Calculated properties

1. 3R-TaS2 [R3m], sheet, 2 layers: rev-vdW-DF2 density of states within about 0.2 eV of the Fermi energy 0.784 states/eV per atom
2. cubic titanium monosilicide (TiSi) [Fm-3m, #225], (110)-oriented surface, 5.3 Å film: GGA-PBE density of states within about 0.2 eV of the Fermi energy 0.795 states/eV per atom